First-principles data

Crystal & Functional & Magnetic moment [μB per atom] \\
\hline
güggenite (Cu₂MgO₃) & DFT (r2SCAN) & 0.0 \\